DFT results

formula	symmetry	system	theory	V/N [Å^3/atom]
HfNbO4	P4/mmm	-	MACE-MPA-0 (machine-learned potential)	10.8
NbWSi4	C2/m	+2.25% biaxial strain in the (100) plane	DFT (PBE)	14.7
NbTiSi2	Cmmm	-	DFT (PBEsol)	14.9
CuPt-ordered Ga2PAs	-	-1.5% (11-20) biaxial strain	DFT (PBE)	22.1
Ga3NPAs	P3m1	-	RPBE	19.6
LiAuSb	P4_222	-	PET-OMAD-S (machine-learned potential)	21.9
Zr2Nb3N5	R-3m	external pressure of 3 GPa	DFT (PBE)	11.2
Mg5Zn2O7	R-3m	-	DFT (PBEsol)	9.5